{"formula": "otherwise H-terminated Si(001)-2×1", "case": "gain peak (mostly the Ge-H stretch of GeH bonded to Ge and two Si) in the infrared difference spectrum (after less before, reacting groups only, field normal to the surface, 20 cm-1 line width) of the step SiH3CH3(g) → SiH2CH3* + H* (at the two atoms of one dimer (bare Ge and bare Ge)), computational cell 2.4 nm² in area", "xc": "r²SCAN+rVV10", "remark": "the product may have lower forms", "harmonic vibrational frequency [cm^-1]": 2067}